Calculated properties

Q: What does mBEEF give for TiWIr<sub>6</sub> (space group P4/mmm)?
A: The density of electronic states g(E) within roughly 0.2 eV on either side of the Fermi level is 0.330 states/eV per atom.

Q: What does DFT (LDA) give for ordered K<sub>0.5</sub>Li<sub>0.5</sub>F (space group C2/m) (remark: doubtful: it includes the strain energy of another functional's geometry)?
A: The energy relative to the composition-weighted average of KF and LiF in their Fm-3m forms is 106.9 meV atom⁻¹.

Task: estimate the PET-OMAD-S (machine-learned potential) result for ZnPtPd<sub>2</sub> (space group P4/mmm) (remark: without LO-TO splitting).
Answer: highest phonon wavenumber at q = 0 (without LO–TO splitting) 225 cm^-1

Q: What does vdW-DF2 give for In<sub>2</sub>BiPO<sub>8</sub> (space group Immm)?
A: The ω<sub>max</sub>(Γ) of the simulation cell is 673.6 cm^-1.

Task: estimate the r2SCAN+D3(BJ) result for SnWMoS<sub>6</sub> (space group Cm) (under uniaxial strain of +2% in the [010] direction) (remark: without LO-TO splitting).
Answer: highest phonon wavenumber at q = 0 (without LO–TO splitting) 426 cm^-1

Q: What does DFT (PBEsol) give for Lu<sub>2</sub>SnSe (space group R-3m)?
A: The cell volume per atom is 24.4 Å^3/atom.

Q: What does MS2 give for chalcopyrite CdGeP<sub>2</sub> (under uniaxial strain of -1% in the [001] direction)?
A: The calculated smallest valence-to-conduction band gap at the same k-point is 1.351 eV.
When unstrained CdGeP2 (chalcopyrite, I-42d) is measured, the band gap is 1.8 eV (298 K).

Task: estimate the DFT (PBEsol) result for Mg3V2O8 (space group Cmce) (-0.5% biaxial strain in the (001) plane).
Answer: strain energy per atom 0.389 meV atom⁻¹ and mean in-plane normal stress in the tension-positive convention -1.130 GPa